r²SCAN+U+rVV10 run on K₄TlMn₃Br₁₂ (Im3̄m) finished: field gradient Vzz (K) = 0.24 ×10²¹ V/m², field gradient's asymmetry (K) = 0.00, quadrupole coupling size (K) = 0.355 MHz, highest NQR line (K) = 0.178 MHz, field gradient Vzz (Tl) = 0.00 ×10²¹ V/m², field gradient Vzz (Mn) = -2.46 ×10²¹ V/m²
r2SCAN run on Ba₃CrN₄ (Pnma) finished: shear modulus = 28.5 GPa, Young's modulus = 76.1 GPa, Poisson ratio = 0.33, density = 5.90 g/cm³, hydrostatic bulk modulus = 75.0 GPa, universal anisotropy index = 0.63
r2SCAN run on MnCoSb (P4/nmm) finished: mean Bader basin volume (Mn) = 12.8 Å³, mean Bader basin volume (Co) = 12.6 Å³, mean Bader basin volume (Sb) = 24.8 Å³
r2SCAN run on Zn₄MnOS₄ (Cm) finished: distance to the next valence band of its spin = 0.00 eV